tetragonal ordered Mg0.25Zn0.75Pd [P4/mmm] | HSE06 | D(E) averaged from about 0.2 eV below to about 0.2 eV above EF: 0.188 states/eV per atom
monoclinic Mg2ZnHgSe4 [Cm], +1% uniaxial strain parallel to [100] | BEEF-vdW | atomic volume: 27.6 A^3/atom
monoclinic Li4Sr4As3P [Pm], at 2 GPa | BEEF-vdW | me*: 0.51 m_0
CsCuAs [C2/m] | PBEsol | D(E) averaged from about 0.2 eV below to about 0.2 eV above EF: 0.681 states/eV per atom | polycrystalline shear modulus in the Voigt-Reuss-Hill approximation: 11.44 GPa | aggregate Young's modulus Y (VRH): 29.50 GPa | Poisson's ratio νH in the Hill approximation: 0.289 | speed of sound (longitudinal, polycrystalline): 2.773 km/s | S-wave velocity of the polycrystalline material: 1.511 km/s